DFT results

r2SCAN + harmonic transition-state theory predicts that a Si dangling bond back-bonded to three C atoms near the interface of SiO2 on the polar faces of 4H-SiC (model 3) (0.6 Å into the 4H-SiC from interface 1, the Si face, (0001), of 4H-SiC against SiO2, total charge 0, reaction: Si• + H2 → Si-H + H) (remark: one path at one site in one model; the released atom ends up bonded, not free; only H's modes are counted; no tunnelling; the same calculation in HSE06 missed its lab check) has a reverse H/D kinetic isotope effect at 125 °C of 4.1 and a reverse H/D kinetic isotope effect at 400 °C of 2.3. PBEsol ΔSCF on r2SCAN+rVV10 geometries predicts that an O atom (in OH; bonded to H, and to 3 Mo of the surface) of the adsorbed product of the step H2O → OH* + H* (H2O dissociates at a bond to H) on Mo(110) slab with a p(2×1) array of O adatoms in threefold-coordinated hollows (½ monolayer) (0.89 nm⁻² coverage) (remark: the product may have lower forms) has an O 1s core-electron binding energy (CEBE) from EF on a scale anchored to one measured line of 532.26 eV. r2SCAN-D4//ωB97X-D3(BJ) predicts that the reactant complex of the gas-phase ligand exchange Rh(CH2CHCHCH2)Cp + AlH3 → RhH(CH2CHCHCH2) + AlH2Cp (singlet spin state) (remark: not checked against measurements) has an enthalpy minus the summed enthalpies of the isolated reactants, all at 298 K of -112.6 kJ/mol. ωB97X-D3(BJ) gives gaseous PhNO2⁺ (doublet, cation of: nitrobenzene) a Hirshfeld spin density on N of 0.00, a net Hirshfeld spin on the carbon centre with no bonded hydrogen neighbours of -0.03, a minimum stockholder (Hirshfeld) spin population summed over the atoms of one CH group of -0.04 and a Hirshfeld spin pop. per CH group (max) of 0.28.